Crystal & Symmetry & System & Theory & Remark & Result \\
\hline
Pb3Zr2TiO9 & Amm2 & Ta substituting for Zr, 1 in 4 & r²SCAN & - & lattice constant a 12.50 Å; lattice constant b 5.740 Å; lattice constant c 5.753 Å; mean distance from the doped site to its 6 nearest neighbours 2.007 Å; change in volume per atom -2.554 % \\
LiAlP2S6 & - & Se substituting for P in a sheet, 1 in 8 & sX-LDA & doubtful & ionization potential 6.2 eV \\
NbMo2SSe5 & - & point defect v(Se)^{×} (site 1 of 5) in a sheet, cell size N_atoms = 27 & rev-vdW-DF2 & doubtful & work function 5.5 eV \\
LaYNi4Sn2 & P-6m2, #187 & - & GGA-PBEsol & - & density of states within about 0.2 eV of the Fermi level 0.680 states/eV per atom; shear modulus (Hill average) 42.19 GPa; Young's modulus (Hill average) 109.9 GPa; elastic constant C11 186.7 GPa; elastic constant C12 95.16 GPa; elastic constant C13 59.80 GPa \\